Compound	Space group	Method	Remark	Formation energy referenced to the Cmc21 phases of Ba2MgBi2 and Ba2CdBi2 [meV/atom]
ordered Ba2Mg0.5Cd0.5Bi2	Cm, monoclinic	HSE06	doubtful: it includes the strain energy of another functional's geometry	0.106